## aqueous oxidation of the Si-H bond of Si(OH)-H on an edge of a ten-atom cage cut from silicon and capped with H, as on a (100) face (a cluster model of silicon) by peracetic acid, stepwise oxidation mechanism, 3 additional explicit waters, etchant concentration 1 mol/L
PBE0-D3(BJ)/SMD//B3LYP-D4 results
remark: this method missed its lab check; the change with temperature is unreliable
common logarithm of the transition-state theory (TST) rate per bond per second in 1 molar etchant at 80 °C: -1.0

## Si-C bond breaking by HF in the water-solvated SiF3-CH3 cluster model of a low-permittivity organosilicate, 3 additional explicit water molecules, 1 M etchant, associative mechanism
r2SCAN-D4/SMD//B3LYP-D4 results
remark: this method missed its lab check; the change with temperature is unreliable
common logarithm of the transition-state theory (TST) rate per bond per second in 1 molar etchant at 80 °C: -7.0

## the aqueous cleavage of the Si-O bond of SiF3-OSi(OH)F2 (a cluster model of SiO2) by HF with H3O⁺, 3 further explicit waters, etchant at 1 mol/L, its parts already together, associative path
LC-ωPBE-D3(BJ)/SMD//B3LYP-D4 results
remark: this method missed its lab check; the change with temperature is unreliable
lg(k/s⁻¹) per bond from Eyring theory at 80 °C and c(preassociated etchant) = 1 mol/L: 4.5

## reaction of HCl with Ge(OH)2F–OSiH3 (model compound for oxidized SiGe) that cleaves the Ge–O linkage in aqueous solution, 1 M pre-complexed etchant, +3 explicit H2O, associative route
r2SCAN-D4/SMD//B3LYP-D4 results
remark: this method missed its lab check; the change with temperature is unreliable
lg(k/s⁻¹) per bond from Eyring theory at 80 °C and c(preassociated etchant) = 1 mol/L: 7.0

## the aqueous oxidation of the Ge-Si bond of GeH2(SiH3)-SiH3 (a cluster model of SiGe) by H2SO5, 3 further explicit waters, etchant at 1 mol/L, its parts already together, one-step oxidation
PBE0-D3(BJ)/SMD//B3LYP-D4 results
remark: this method missed its lab check; the change with temperature is unreliable; ωB97M-V's barriers for Ge and SiGe are far above those from measured etch rates
lg(k/s⁻¹) per bond from Eyring theory at 80 °C and c(preassociated etchant) = 1 mol/L: -4.6
lg(k/s⁻¹) per bond from Eyring theory at 130 °C and c(preassociated etchant) = 1 mol/L: -3.5

## HF2⁻-mediated Si–O bond scission in the SiO2 model cluster Si(OSiH3)2(OH)-OSiH3 in water, 3 additional explicit water molecules, 1 M etchant, associative mechanism
DLPNO-CCSD(T)/CBS//B3LYP-D4 plus ωB97M-V/SMD solvation results
remark: this method missed its lab check; the change with temperature is unreliable
common logarithm of the transition-state theory (TST) rate per bond per second in 1 molar etchant at 80 °C: 2.5

## Al-O bond-breaking reaction in aqueous etching of Al silicate by the F⁻ ion (cluster model Al(OH)2(H2O)-OSi(OH)3), 3 additional explicit water molecules, 1 M etchant, pathway in which the metal first binds the incoming group
ωB97M-V/C-PCM//B3LYP-D4 results
remark: this method missed its lab check; the change with temperature is unreliable; the metal has fewer neighbors than in many solids, so may react far more easily than its film; the metal may hold too few waters; ωB97M-V's barriers on metals are below measured ones; forms with a further bridge, which can be much lower, were left out
common logarithm of the transition-state theory (TST) rate per bond per second in 1 molar etchant at 80 °C: 2.6

## the aqueous cleavage of the Si-F bond of Si(OH)3-F by water, 3 further explicit waters, in pure water, associative path
LC-ωPBE-D3(BJ)/SMD//B3LYP-D4 results
remark: this method missed its lab check; the change with temperature is unreliable
common logarithm of the transition-state theory (TST) rate per bond per second in pure water at 80 °C: 0.0
common logarithm of the transition-state theory (TST) rate per bond per second in pure water at 160 °C: 0.7

## aqueous cleavage of the Si-O bond of Si(CH2NH2)(OH)2-OSiH3 (a cluster model of a low-k film or a silane's monolayer) by water (helped by H3PO4), 3 additional explicit water molecules, 1 M etchant, associative mechanism
LC-ωPBE-D3(BJ)/SMD//B3LYP-D4 results
remark: this method missed its lab check; the change with temperature is unreliable
common logarithm of the transition-state theory (TST) rate per bond per second in 1 molar etchant at 80 °C: 5.7
common logarithm of the transition-state theory (TST) rate per bond per second in 1 molar etchant at 160 °C: 6.8

## Ga–O cleavage reaction Ga(OH)2(H2O)–OSi(OH)3 + HF + H3O⁺ in water (gallium silicate cluster model), 3 additional explicit water molecules, 1 M preassociated etchant, incoming ligand binds to the metal first
PBE0-D3(BJ)/SMD//B3LYP-D4 results
remark: this method missed its lab check; the change with temperature is unreliable; the metal has fewer neighbors than in many solids, so may react far more easily than its film; the metal may hold too few waters; ωB97M-V's barriers on metals are below measured ones; forms with a further bridge, which can be much lower, were left out
lg(k/s⁻¹) per bond from Eyring theory at 80 °C and c(preassociated etchant) = 1 mol/L: 7.5

## HF-induced splitting of the Si–N bond in a water-solvated silicon nitride cluster (Si(NH2)F2-NH2), 3 additional explicit water molecules, 1 M etchant, associative mechanism
r2SCAN-D4/SMD//B3LYP-D4 results
remark: this method missed its lab check; the change with temperature is unreliable; ωB97M-V's Si-N barriers are far below those from measured etch rates
common logarithm of the transition-state theory (TST) rate per bond per second in 1 molar etchant at 80 °C: 4.9

## aqueous cleavage of the Si-O bond of Si(OSi(OH)3)2(OH)-OSi(OH)3 (a cluster model of SiO2) by HF2⁻, 3 additional explicit water molecules, 1 M etchant, associative mechanism
r2SCAN-D4/SMD//B3LYP-D4 results
remark: this method missed its lab check; the change with temperature is unreliable
common logarithm of the transition-state theory (TST) rate per bond per second in 1 molar etchant at 80 °C: 5.1